Computed values

At the PBEsol level, Bi2TiAlO6 (I4mm) shows an E_f of -2.14 eV per atom. According to optB88-vdW, a 2D sheet of WSSe (P-3m1) (2 layers) (remark: doubtful) has an ionization energy of 4.46 eV. According to PBEsol, a neutral hydrogen interstitial defect in ScN (I4/mmm) (under +1.6% of biaxial strain in the (001) plane, 32-atom cell) has a DOS within ~0.4 eV of EF of 0.070 states/eV per atom. According to HSE06, the (11-20) face of Y2Ni2SiTe (R3m) (8.6 Å film) has a theoretical lowest direct bandgap of 0.536 eV. At the HSE06 level, In2AlPSb2 (Cm) shows a theoretical bandgap of 1.12 eV. According to r2SCAN, Zr2CN (P4/mmm) has a DOS within ~0.4 eV of EF of 0.229 states/eV per atom. At the PBE level, the (100) face of GeSi3 (C2) (6.7 Å film, hydrogen-capped) shows a theoretical bandgap of 0.61 eV. At the AM05 level, a gallium dopant on a tin site in SnGe5Si2 (P3m1) (1 in 4) shows a DOS within ~0.4 eV of EF of 0.095 states/eV per atom. According to r²SCANh, a lead dopant on an aluminum site in GaAlN2 (R3m) (1 in 7) has a theoretical largest energy gap near the Fermi level of 1.828 eV, a theoretical E_gap (HOMO-LUMO) of 0.611 eV, a cell spin magnetic moment of 0.982 Bohr magnetons and a maximum site-projected spin moment of 0.166 Bohr magnetons. At the r2SCAN level, the (010) face of Ta2O5 (Cmmm) (13.1 Å film) (remark: doubtful: it includes the strain energy of another functional's geometry) shows a surface formation energy of 0.84 J/m2. At the LDA level, the (11-20) face of FePd (R-3m) (6.8 Å film) shows a net magnetization of 1.67 μB/atom. At the PBE+D3(BJ) level, the (11-20) surface of InBP2 (P3m1) (5.5 Å film) shows a DOS within ~0.2 eV of EF of 0.307 states/eV per atom. At the WC level, a neutral O vacancy (site 1 of 2) in LuSi2TaO8 (I-4) (24-atom cell, from the pure elements) (remark: doubtful: it includes the strain energy of another functional's geometry) shows an E_form of 5.56 eV. According to PBE, the (11-20) surface of MnFeTe2 (P-3m1) (6.2 Å film) (remark: doubtful) has a net magnetization of 1.44 μB/atom. At the r2SCAN level, neutral carbon on the nitrogen site in Ti4C3N (R-3m) (32-atom cell) shows a DOS within ~0.4 eV of EF of 0.175 states/eV per atom. According to PBEsol, an oxygen dopant on a fluorine site (site 3 of 3) in CdMg3F8 (C2/m) (6.25% O) has a theoretical largest energy gap near the Fermi level of 3.453 eV and a theoretical E_gap (HOMO-LUMO) of 0.779 eV. At the HSEsol level, the (0001) surface of Mo3InTe3 (P63/m) (9.2 Å film) shows a theoretical lowest direct bandgap of 0.452 eV. At the PBE level, Si4Ge3C (Pm) shows an avg. distance from Ge to its 4 NNs of 2.358 angstrom and an avg. distance from C to its 4 NNs of 2.112 angstrom. According to PBE+D3(BJ), the (10-10) face of hexagonal ZnTe (P6_3mc) (7.4 Å film) (remark: doubtful: it includes the strain energy of another functional's geometry) has a surface formation energy of 0.46 J/m2. Experiment gives ZnTe (F-43m) a surface energy of 0.56 J/m² ((110) face, fracture energy, fracture experiments). At the PBEsol level, a film with its surfaces parallel to the (001) planes of ZnWO4 (about 7 Å thick, with S for the outermost O) shows a mean nearest-neighbor separation of 1.940 angstrom, a thickness excluding van der Waals radii of 7.930 angstrom and a dNN between a substituted site and the rest of the film of 2.157 angstrom. At the LDA level, the (11-20) face of ferroelectric LiTaO3 (R3c) (7.8 Å film) shows a conduction band minimum below the vacuum level of 4.28 eV. According to MACE-MPA-0 (machine-learned potential), a neutral selenium monovacancy (site 3 of 3) in Cu2SSe (P3m1) (36-atom cell, from the pure elements) has an E_form of 2.08 eV. According to PET-OMAD-S (machine-learned potential), InGaBi2 (P3m1) has an incompressibility of 36 GPa. At the r²SCAN+D3(BJ) level, a sheet of In2SbI (P63mc) (2 layers) shows a cleaving energy of 0.22 J/m2. According to PBE, HfTaNbC3 (I4mm) has a unit-cell edge length a of 3.206 angstrom and a unit cell dimension c of 13.59 angstrom. At the PBE level, neutral titanium on the tantalum site in TiTaAl4 (Imma) (24-atom cell, from the pure elements) (remark: doubtful: it includes the strain energy of another functional's geometry) shows an E_form of -0.75 eV. At the PBE level, the (11-20) face of CdZnTe2 (P3m1) (9.0 Å film) shows a theoretical lowest direct bandgap of 1.740 eV. According to BLYP+D3, a lead dopant on an indium site (site 2 of 2) in In2GaP3 (P3m1) (1 in 8) (remark: doubtful: it includes the strain energy of another functional's geometry) has a substitution energy of 1.21 eV. At the PBE+D3(BJ) level, InGaSe2 (Pm) shows a unit-cell edge length a of 8.455 angstrom, a lattice constant b of 3.891 angstrom, a unit cell dimension c of 13.52 angstrom, a density ρ of 5.305 g cm⁻³, a mean nearest-neighbor separation of 2.531 angstrom and an interaxial angle β in the conventional cell of 105.5 degrees. At the PBE level, the (11-20) face of RuWN2 (P3m1) (4.2 Å film) (remark: doubtful: it includes the strain energy of another functional's geometry) shows a surface formation energy of 1.40 J/m2. According to HSE06, the (110) face of zinc-blende HgSe (11.1 Å film) has a conduction band minimum below the vacuum level of 4.87 eV. According to PBEsol+D3(BJ), the (110) surface of zinc-blende AlAs (F-43m) (16.2 Å film) has a theoretical bandgap of 0.98 eV. As measured, bulk AlAs (F-43m) has a band gap of 2.15 eV (300 K).